Task: estimate the DFT (r2SCAN) result for As2 Hg1 Sn1 in I$\bar{4}$2d.
Answer: Hill-averaged shear modulus G$_{H}$ 25.54 GPa, aggregate Young's modulus Y (VRH) 66.36 GPa, elastic tensor component C$_{11}$ 76.69 GPa, elastic tensor component C$_{12}$ 44.06 GPa, elastic tensor component C$_{13}$ 44.66 GPa and elastic tensor component C$_{33}$ 75.45 GPa

Q: What does PET-OMAD-S (machine-learned potential) give for Ge2 Hf2 S1 Se1 in P4mm?
A: The Hill-averaged shear modulus G$_{H}$ is 70.69 GPa, the aggregate Young's modulus Y (VRH) is 178.0 GPa, the elastic tensor component C$_{11}$ is 200.8 GPa, the elastic tensor component C$_{12}$ is 97.82 GPa, the elastic tensor component C$_{13}$ is 74.51 GPa and the elastic tensor component C$_{33}$ is 211.4 GPa.

Q: What does EAM (force field) give for TiTaWMo in Pmmm?
A: The Hill-averaged shear modulus G$_{H}$ is 93.61 GPa, the aggregate Young's modulus Y (VRH) is 245.2 GPa, the ν$_{H}$ is 0.309, the longitudinal sound speed in the polycrystalline material is 5.166 km/s, the polycrystalline shear wave velocity is 2.713 km/s and the Debye characteristic temperature from elastic data is 354.1 K.

Q: What does PET-OMat-S (machine-learned potential) give for H1 I1 S1 Tl2 in P4mm?
A: The Hill-averaged shear modulus G$_{H}$ is 3.84 GPa, the aggregate Young's modulus Y (VRH) is 10.16 GPa, the elastic tensor component C$_{11}$ is 20.75 GPa, the elastic tensor component C$_{12}$ is 8.99 GPa, the elastic tensor component C$_{13}$ is 5.83 GPa and the elastic tensor component C$_{33}$ is 10.41 GPa.

Q: What does SevenNet-0 (machine-learned potential) give for Nb2 Ta4 W3 in P$\bar{3}$m1?
A: The Hill-averaged shear modulus G$_{H}$ is 33.75 GPa, the aggregate Young's modulus Y (VRH) is 96.58 GPa, the elastic tensor component C$_{11}$ is 281.8 GPa, the elastic tensor component C$_{12}$ is 215.2 GPa, the elastic tensor component C$_{13}$ is 204.9 GPa and the elastic tensor component C$_{33}$ is 285.8 GPa.

Task: estimate the PET-OMat-S (machine-learned potential) result for MoRhAg in Imm2.
Answer: Hill-averaged shear modulus G$_{H}$ 79.76 GPa, aggregate Young's modulus Y (VRH) 208.8 GPa, ν$_{H}$ 0.309, longitudinal sound speed in the polycrystalline material 5.137 km/s, polycrystalline shear wave velocity 2.702 km/s and Debye characteristic temperature from elastic data 360.5 K

Task: estimate the PET-OMAD-S (machine-learned potential) result for Hf1 P2 Sc1 in R$\bar{3}$m.
Answer: Hill-averaged shear modulus G$_{H}$ 70.06 GPa, aggregate Young's modulus Y (VRH) 177.4 GPa, elastic tensor component C$_{11}$ 215.0 GPa, elastic tensor component C$_{12}$ 65.16 GPa, elastic tensor component C$_{13}$ 97.66 GPa and elastic tensor component C$_{33}$ 185.8 GPa

Q: What does PET-MAD-S 1.6 (machine-learned potential) give for BaZn2Al in R-3m?
A: The Hill-averaged shear modulus G$_{H}$ is 23.81 GPa, the aggregate Young's modulus Y (VRH) is 60.49 GPa, the elastic tensor component C$_{11}$ is 89.49 GPa, the elastic tensor component C$_{12}$ is 29.12 GPa, the elastic tensor component C$_{13}$ is 23.51 GPa and the elastic tensor component C$_{33}$ is 68.19 GPa.

Task: estimate the SevenNet-0 (machine-learned potential) result for Ag2 Li1 Mg4 in R$\bar{3}$m.
Answer: Hill-averaged shear modulus G$_{H}$ 12.16 GPa, aggregate Young's modulus Y (VRH) 32.95 GPa, elastic tensor component C$_{11}$ 58.03 GPa, elastic tensor component C$_{12}$ 33.09 GPa, elastic tensor component C$_{13}$ 24.88 GPa and elastic tensor component C$_{33}$ 60.21 GPa

Q: What does PET-OMAD-S (machine-learned potential) give for NbIrPb in F-43m?
A: The Hill-averaged shear modulus G$_{H}$ is 41.56 GPa, the aggregate Young's modulus Y (VRH) is 115.2 GPa, the elastic tensor component C$_{11}$ is 224.1 GPa, the elastic tensor component C$_{12}$ is 141.4 GPa, the elastic tensor component C$_{44}$ is 41.69 GPa and the ν$_{H}$ is 0.386.

Task: estimate the rVV10 result for At1 Bi1 S1 in P2$_{1}$/m.
Answer: Hill-averaged shear modulus G$_{H}$ 6.49 GPa, aggregate Young's modulus Y (VRH) 17.43 GPa, ν$_{H}$ 0.344, longitudinal sound speed in the polycrystalline material 1.998 km/s and polycrystalline shear wave velocity 0.975 km/s

Q: What does PET-OMAD-S (machine-learned potential) give for KTe (dipotassium ditelluride) in Pbam?
A: The Hill-averaged shear modulus G$_{H}$ is 9.99 GPa, the aggregate Young's modulus Y (VRH) is 25.06 GPa, the ν$_{H}$ is 0.254, the longitudinal sound speed in the polycrystalline material is 2.724 km/s, the polycrystalline shear wave velocity is 1.564 km/s and the Debye characteristic temperature from elastic data is 159.8 K.

Task: estimate the PET-MAD-S 1.6 (machine-learned potential) result for SrMgPd2Zn in I-4m2.
Answer: Hill-averaged shear modulus G$_{H}$ 23.33 GPa, aggregate Young's modulus Y (VRH) 62.54 GPa, elastic tensor component C$_{11}$ 85.41 GPa, elastic tensor component C$_{12}$ 44.20 GPa, elastic tensor component C$_{13}$ 57.96 GPa and elastic tensor component C$_{33}$ 108.0 GPa

Task: estimate the Stillinger-Weber (force field) result for Cd2HgZnTe4 in Pm.
Answer: Hill-averaged shear modulus G$_{H}$ 18.72 GPa, aggregate Young's modulus Y (VRH) 49.34 GPa, largest normal-mode wavenumber at the simulation cell's Brillouin-zone center 255.6 cm⁻¹, mixing enthalpy with respect to Pm Cd$_{3}$ZnTe$_{4}$ and Pm Hg$_{3}$ZnTe$_{4}$ -0.079 meV atom⁻¹, ν$_{H}$ 0.318 and longitudinal sound speed in the polycrystalline material 3.308 km/s

Q: What does SevenNet-0 (machine-learned potential) give for F1 N1 Pb1 Sn1 Sr6 in F$\bar{4}$3m?
A: The Hill-averaged shear modulus G$_{H}$ is 14.94 GPa, the aggregate Young's modulus Y (VRH) is 38.60 GPa, the elastic tensor component C$_{11}$ is 46.50 GPa, the elastic tensor component C$_{12}$ is 23.21 GPa, the elastic tensor component C$_{44}$ is 17.65 GPa and the ν$_{H}$ is 0.292.

Q: What does PET-MAD-S 1.6 (machine-learned potential) give for As1 Cd1 In1 S1 in R3m?
A: The Hill-averaged shear modulus G$_{H}$ is 20.13 GPa, the aggregate Young's modulus Y (VRH) is 53.96 GPa, the elastic tensor component C$_{11}$ is 88.76 GPa, the elastic tensor component C$_{12}$ is 42.15 GPa, the elastic tensor component C$_{13}$ is 37.44 GPa and the elastic tensor component C$_{33}$ is 95.86 GPa.